[PBE spin-spin tensor] VV⁰ in 3C-SiC with back Sn+Sn: D value = 1416 MHz
[PBE (216 sites)] neutral VV center in 3C-SiC under (+0.4, −2, −2)% strain: D value = 1020 MHz, ZFS parameter E = 0.407 MHz, ¹³C isotropic hyperfine constant a at the C1 site = 61.1 MHz, anisotropic HFCC b of ¹³C at C1 = 20.8 MHz
[PBE (216 sites)] NV defect in diamond (charge state −1, back Si) with strain components (+1, −2, −0.5) in percent: D value = 2217 MHz, ZFS parameter E = 45.9 MHz, anisotropic HFCC b of ¹³C at C1 = 24.2 MHz